Simulation summary

Calculations on the reaction O-InMe2* + O → O-InMe(CH2)* + OH (hydrogen abstraction by a radical; following O-H* + InMe3 → O-InMe2* + CH4; the grafted In is bonded to one O and one OH of the surface) on α-cristobalite SiO2(101) with 4.9 single silanols per nm² (1.63 nm² cell) with HSE06-D3(BJ)//r2SCAN+rVV10 yield a vacuum-referenced LUMO level of the slab after the step and desorption of any gaseous product of -3.23 eV.

Calculations on the etch step (*Si)GeHCl2 → *SiH + GeCl2(g) (GeCl2 leaving) on Si(111), with one H on each top Si atom (1.15 nm² cell) with r2SCAN+rVV10 (remark: its k-points omit Γ, so the gap may be too wide) yield a vacuum-referenced energy of the slab's lowest unoccupied state after reaction and desorption of any volatile product of -3.62 eV.

With HSE06-D3(BJ)//r2SCAN+rVV10, we obtain for the etch step (*N)2SnF2 + HF(g) + H2O(g) → (*N)SnF3···*NH + H2O(g) (HF adding across the Sn-N back bond, with H2O as the proton's relay; once the site has reacted with 1 HF; Sn in place of the reacting Si atom; the site also has a dative bond to *NH2) on β-Si3N4(0001) with a mixed termination of 6.0 NH2 nm⁻² and 6.0 NH nm⁻² (cell area 1.50 nm²) a vacuum-referenced energy of the slab's lowest unoccupied state after reaction and desorption of any volatile product of -0.98 eV.

With HSE06-D3(BJ)//r2SCAN+rVV10, we obtain for the etch step (*Ge)3GeCl + HF(g) → (*Ge)3GeF + HCl(g) (HF replacing Cl) on (111)-oriented germanium in which every top surface atom carries one Cl atom (cell area 1.25 nm²) (remark: its k-points omit Γ, so the gap may be too wide) a vacuum-referenced energy of the slab's lowest unoccupied state after reaction and desorption of any volatile product of -4.90 eV.

With r2SCAN+rVV10, we obtain for the reaction CH3* + H* → CH4(g) (recombinative desorption) at two neighbouring top atoms (Si-CH3 and Si-H) on otherwise hydrogen-terminated 4H-SiC(0001) surface (cell area 0.98 nm²) (remark: its k-points omit Γ, so the gap may be too wide) a vacuum-referenced LUMO level of the slab after the step and desorption of any gaseous product of -3.62 eV.

Calculations on the etch step (*GeH)(*Si)2SiF + HF(g) + H2O(g) → (*GeH)(*Si)SiF2 + *SiH + H2O(g) (HF breaking the Si-Si back bond, with H2O as the proton's relay) on Si0.5Ge0.5(100)-(2×1), with one H on each dimer atom (at the Si that starts bonded to F at 1.62, Si at 2.35, Si at 2.36 and Ge at 2.46 Å, whose 2.36 Å bond breaks, 1.22 nm² cell) with HSE06-D3(BJ)//r2SCAN+rVV10 (remark: its k-points omit Γ, so the gap may be too wide; one random arrangement of the alloy) yield a vacuum-referenced energy of the slab's lowest unoccupied state after reaction and desorption of any volatile product of -3.46 eV.